H$_2$O$_2$ adsorbed on Ir(111) precovered with hexafluoroacetylacetonate at 1.9 per nm², 1.61 nm² cell, hfac: hexafluoroacetylacetonate / rev-vdW-DF2 (remark: an adsorbed state may be short-lived) / smallest bond length between O of the adsorbate and Ir of the surface: 2.17 Å / max. O-H bond length (adsorbate): 1.01 Å / O–O bond length in the adsorbate: 1.48 Å